{"formula": "strained Si(001)-2x1:H (+1.5% in-plane, negative for compression)", "case": "reaction Si3H8(g) + H* → SiH3* + Si2H6(g) (exchange with a surface group; the molecule's Si atom gives one of its own H atoms to the leaving group, and takes the surface's) at a surface Si atom, A = 2.44 nm² per surface cell", "xc": "r2SCAN+rVV10", "remark": "the saddle covers only part of the step", "TS distance between the two Si atoms that become bonded [Å]": 3.46, "distance between Si and H at the transition state, the shorter of two bonds the reaction forms [Å]": 1.58, "distance between Si and H at the transition state, the longer of two bonds the reaction forms [Å]": 2.09, "R(Si-Si) in the transition-state geometry, bond broken [Å]": 3.02, "transition-state interatomic distance of the Si–H bond broken in the reaction, smaller of two values [Å]": 1.53, "TS bond length of the longer of the two Si–H bonds that are cleaved [Å]": 1.72}